## CsCuGeSe$_3$ (P222$_1$)
r²SCAN results
phononic thermal conductivity κ$_{ph}$ parallel to the crystallographic a axis at 300 K from the BTE at the r2SCAN level: 1.35 W m⁻¹ K⁻¹
phonon thermal conductivity along b at 300 K from r²SCAN Boltzmann transport calculations: 0.89 W m⁻¹ K⁻¹
κ$_L$,c(300 K) from DFT (r2SCAN) + phonon BTE: 1.53 W m⁻¹ K⁻¹
thermal-conductivity-weighted median phonon mean free path at 300 K from r2SCAN BTE calculations: 22.0 nm
lattice contribution to the thermal conductivity at 300 K (directional average, single isotope per element, r2SCAN + BTE): 1.28 W m⁻¹ K⁻¹
fractional four-phonon contribution to the inverse lifetime of heat-carrying phonons at 300 K from Boltzmann transport theory at the r2SCAN level: 10.5 %